{"formula": "(001) MoSi2-type OsAl2 surface", "case": "film 8.3 angstroms in thickness", "xc": "PET-MAD-S 1.6+D3(BJ) (machine-learned potential)", "surface energy σ [J/m²]": 2.29}
{"formula": "V3Cr2", "sg": "I4/mmm", "case": "(001) surface, 7.3 Å film", "xc": "optB86b-vdW", "remark": "doubtful: it includes the strain energy of another functional's geometry", "surface energy σ [J/m²]": 2.94}
{"formula": "Hf-Ru-Co compound Hf5Ru4Co", "sg": "#123", "case": "(101)-oriented surface, film 6.3 angstroms in thickness", "xc": "r²SCAN", "surface energy σ [J/m²]": 2.77}
{"formula": "Ti-Ta-Mo compound Ti2TaMo6", "sg": "#12", "case": "(100)-oriented surface, film 7.7 angstroms in thickness", "xc": "rev-vdW-DF2", "remark": "doubtful: it includes the strain energy of another functional's geometry", "surface energy σ [J/m²]": 3.09}
{"formula": "Zr-Au compound Zr8Au", "sg": "#139", "case": "(001)-oriented surface, film 6.3 angstroms in thickness", "xc": "r2SCAN+SOC", "remark": "doubtful: it includes the strain energy of another functional's geometry", "surface energy σ [J/m²]": 1.57}
{"formula": "Ag2Al", "sg": "C2/m", "case": "(100) surface, 19.8 Å film", "xc": "r²SCAN", "surface energy σ [J/m²]": 1.08}
{"formula": "Zr3N2 (zirconium nitride)", "sg": "#160", "case": "(11-20)-oriented surface, film 6.4 angstroms in thickness", "xc": "r2SCAN+SOC", "remark": "doubtful: it includes the strain energy of another functional's geometry", "surface energy σ [J/m²]": 2.21}
{"formula": "Ti-Pd-Au compound TiPdAu2", "sg": "#59", "case": "(001)-oriented surface, film 9.9 angstroms in thickness", "xc": "LDA", "remark": "doubtful: it includes the strain energy of another functional's geometry", "surface energy σ [J/m²]": 1.95}
{"formula": "K2VBr6 (potassium vanadium bromide)", "sg": "#12", "case": "(001)-oriented surface, film 11.8 angstroms in thickness", "xc": "PET-OMat-S (machine-learned potential)", "surface energy σ [J/m²]": 0.04}
{"formula": "SrS3", "sg": "Aea2", "case": "(100) surface, 13.5 Å film", "xc": "rSCAN", "remark": "doubtful: it includes the strain energy of another functional's geometry", "surface energy σ [J/m²]": 0.33}
{"formula": "(010) ordered Sb2Se1.5Te1.5 surface", "sg": "#71", "case": "film 6.0 angstroms in thickness", "xc": "r²SCAN", "surface energy σ [J/m²]": 0.14}
{"formula": "Ag8Ge (silver germanide)", "sg": "#139", "case": "(100)-oriented surface, film 17.2 angstroms in thickness", "xc": "PET-OMat-S (machine-learned potential)", "surface energy σ [J/m²]": 0.83}
{"formula": "Pt2Ni3", "sg": "I4/mmm", "case": "(110) surface, 3.8 Å film", "xc": "r2SCAN+rVV10", "remark": "doubtful: it includes the strain energy of another functional's geometry", "surface energy σ [J/m²]": 2.56}
{"formula": "VB3 (vanadium boride)", "sg": "#12", "case": "(001)-oriented surface, film 16.5 angstroms in thickness", "xc": "PET-OMat-S (machine-learned potential)", "surface energy σ [J/m²]": 3.12}
{"formula": "Sr-Ni-Cu-Ga compound SrNiCu2Ga4", "sg": "#166", "case": "(10-10)-oriented surface, film 3.6 angstroms in thickness", "xc": "r²SCAN", "surface energy σ [J/m²]": 1.13}
{"formula": "(10-10) LiF2H surface", "sg": "#166", "case": "film 5.2 angstroms in thickness", "xc": "r²SCAN", "surface energy σ [J/m²]": 0.57}
{"formula": "Nb-W-Mo compound NbW2Mo4", "sg": "#107", "case": "(100)-oriented surface, film 4.7 angstroms in thickness", "xc": "r²SCAN", "remark": "doubtful: the cell's symmetry or starting geometry may have kept it from a lower structure", "surface energy σ [J/m²]": 3.73}
{"formula": "SrRuSi3 (strontium ruthenium silicide)", "sg": "#107", "case": "(100)-oriented surface, film 8.4 angstroms in thickness", "xc": "HSEsol", "remark": "doubtful: it includes the strain energy of another functional's geometry", "surface energy σ [J/m²]": 1.18}
{"formula": "Ti3GaC (titanium gallium carbide)", "sg": "#12", "case": "(110)-oriented surface, film 11.8 angstroms in thickness", "xc": "HSE06", "remark": "doubtful: it includes the strain energy of another functional's geometry", "surface energy σ [J/m²]": 2.59}
{"formula": "(001) tricalcium dinitride surface", "sg": "#12", "case": "film 15.1 angstroms in thickness", "xc": "r2SCAN+D4", "surface energy σ [J/m²]": 1.76}
{"formula": "Sc-Pt-Ni-Au compound Sc4PtNi2Au", "sg": "#166", "case": "(11-20)-oriented surface, film 4.6 angstroms in thickness", "xc": "r²SCAN", "surface energy σ [J/m²]": 1.27}
{"formula": "TlMnVCl6 (thallium manganese vanadium chloride)", "sg": "#149", "case": "(11-20)-oriented surface, film 6.3 angstroms in thickness", "xc": "r²SCAN", "remark": "doubtful: the reference from which the result counts may be unsound", "surface energy σ [J/m²]": 0.13}
{"formula": "(001) pyrite-type lithium superoxide surface", "case": "film 12.0 angstroms in thickness", "xc": "HISS", "remark": "doubtful: it includes the strain energy of another functional's geometry", "surface energy σ [J/m²]": -2.14}
{"formula": "RuBiSb (ruthenium bismuth antimonide)", "sg": "#14", "case": "(010)-oriented surface, film 13.6 angstroms in thickness", "xc": "PBEsol", "surface energy σ [J/m²]": 1.17}